First-principles data

Crystal	Space group	System	Method	Remark	Formation energy [eV]
Ba2AgCuTe2F2	P-4m2, No. 115	neutral missing silver atom, 32-atom cell, from the pure elements	HSE06 hybrid DFT	doubtful: it includes the strain energy of another functional's geometry	0.9
ZrCoSi3	Cmmm	neutral Co vacancy, 50-atom cell, from the pure elements	r2SCAN meta-GGA	-	1.5
WIr7	Fm-3m, No. 225	neutral missing iridium atom (next to 12 Ir), 32-atom cell, Ir-rich	r2SCAN meta-GGA	doubtful	1.8
Zn6SSe2Te3	Cm, No. 8	neutral native zinc interstitial, 24-atom cell, from the pure elements	GGA-PBEsol	-	2.0
ordered InTe0.5S0.5	Pmn2_1, No. 31	neutral indium-on-tellurium antisite, 32-atom cell, from the pure elements	HSE06 hybrid DFT	doubtful: it includes the strain energy of another functional's geometry	2.4
LuPtSn	P31m, No. 157	neutral platinum-on-tin antisite, 27-atom cell, from the pure elements	r2SCAN+D3(BJ)-ATM+SOC	doubtful: it includes the strain energy of another functional's geometry	0.4
BaMg2AgGa	I4mm	neutral Ag-on-Ga antisite, 25-atom cell, from the pure elements	r2SCAN meta-GGA	-	0.5
ScHf3Zr2	P-62m, No. 189	neutral zirconium-on-scandium antisite, 48-atom cell, from the pure elements	r2SCAN+D3(BJ)-ATM	-	0.1
Ag2In2GeSe6	Cc, No. 9	neutral missing germanium atom, 44-atom cell, from the pure elements	r2SCAN meta-GGA	-	2.6
ordered SrAuP0.5As0.5	P-6m2, No. 187	neutral missing gold atom (next to 3 P), 24-atom cell, from the pure elements	DFT-LDA	doubtful: it includes the strain energy of another functional's geometry	1.2
Ta4CuTe4Se4	I-4m2, No. 119	neutral boron interstitial defect, 26-atom cell, from the pure elements	AM05	doubtful: it includes the strain energy of another functional's geometry	1.4
Ag2Cu3	P42/m	neutral Cu vacancy (next to 4 Ag and 8 Cu), 30-atom cell, Ag-rich	MACE-MPA-0 (machine-learned potential)	-	0.9
NaFeAlH6	P312	neutral Al-on-Fe antisite, 72-atom cell, from the pure elements	r2SCAN meta-GGA	-	1.1
TaW5Mo2	I4/mmm, No. 139	neutral missing tungsten atom (next to 8 W), 32-atom cell, from the pure elements	GGA-PBEsol	-	4.2
Ruddlesden-Popper SrGd2Al2O7	-	neutral missing oxygen atom (site 2 of 3), 48-atom cell, from the pure elements	r2SCAN meta-GGA	-	6.6
In5GaP3As3	Pm, No. 6	neutral gallium-on-phosphorus antisite (site 2 of 3), 24-atom cell, from the pure elements	HSE06 hybrid DFT	doubtful: it includes the strain energy of another functional's geometry	2.4
Sc4InAlN6	P2/m, No. 10	neutral missing scandium atom (site 1 of 2), 24-atom cell, from the pure elements	DFT-LDA	doubtful: it includes the strain energy of another functional's geometry	9.4
ordered HfS1.6Se0.4	P3m1, No. 156	neutral selenium-on-sulfur antisite (site 8 of 8), 45-atom cell, from the pure elements	rVV10	-	0.6
B4PAs2Sb	Pmm2, No. 25	neutral missing phosphorus atom, 32-atom cell, from the pure elements	GGA-PBEsol	-	5.7
LaZn4	Cmcm, No. 63	neutral missing zinc atom (site 3 of 3), 30-atom cell, Zn-rich	r2SCAN+SOC	doubtful: it includes the strain energy of another functional's geometry	1.3
ordered Zr0.5Ti0.5GeTe	P4mm, No. 99	neutral missing germanium atom, 24-atom cell, from the pure elements	HSE06 hybrid DFT	doubtful: it includes the strain energy of another functional's geometry	1.7
ScRuNiSi2	I-4m2, No. 119	neutral missing nickel atom, 25-atom cell, from the pure elements	OFR2	doubtful: it includes the strain energy of another functional's geometry	2.4
Hf3Fe2Ni	P4/mmm, No. 123	neutral nickel-on-iron antisite, 24-atom cell, from the pure elements	MACE-MPA-0 (machine-learned potential)	-	-0.2
Ca2MnNi4As3	P-4m2, No. 115	neutral hydrogen interstitial defect, 30-atom cell, from the pure elements	GGA-PBEsol	not the ground state	-0.4
Ag3CuI4	I-42m, No. 121	neutral missing copper atom, 32-atom cell, from the pure elements	DFT-LDA	-	-0.4
Ti4ZnInO2	P-6m2, No. 187	neutral zinc-on-titanium antisite (site 2 of 2), 32-atom cell, from the pure elements	SevenNet-l3i5 (machine-learned potential)	-	0.8
Y3NiAl3Ge2	P31m, No. 157	neutral missing yttrium atom, 27-atom cell, from the pure elements	AM05	doubtful: it includes the strain energy of another functional's geometry	3.4
YScSe2	P4/mmm, No. 123	neutral native yttrium interstitial, 32-atom cell, from the pure elements	r2SCAN meta-GGA	doubtful: a label or description may not fit the structure that was computed	3.1
Pt3CuAl6	P3m1, No. 156	neutral copper-on-aluminum antisite (site 5 of 6), 40-atom cell, from the pure elements	GGA-PBEsol	-	1.3
MgPb2SnSe4	P-1, No. 2	neutral missing lead atom, 32-atom cell, from the pure elements	r2SCAN+rVV10+SOC	doubtful: it includes the strain energy of another functional's geometry	1.4
Y4Au5In	P4/mmm	neutral Y-on-Au antisite (next to 6 Au and 8 Y), 40-atom cell, from the pure elements	SCAN+rVV10	doubtful: it includes the strain energy of another functional's geometry	2.9
RhZn2Ga	P4/mmm	neutral Ga vacancy, 32-atom cell, from the pure elements	GGA-PBEsol	doubtful	0.9